{"formula": "Zn₂SnO₄ (P₄₁₂₂), with 6.25% of O replaced by F (3.1 × 10^21 cm^-3)", "case": "periodic array of neutral dopants, site beside 3 Zn and 1 Sn, at the undoped r2SCAN lattice, site symmetry 1, no SOC", "xc": "LAK on r²SCAN geometries", "remark": "not checked against measurements; another form is close in energy, and other methods may prefer it", "free electrons per dopant": 1}